When W3Ir2Ni (P4/mmm) is calculated with HSE03, the mean atomic volume is 14.2 Å^3/atom.
When C4H2N2O4 (P21/c) (at 6 GPa) is calculated with HSEsol, the calculated direct band gap is 3.509 eV.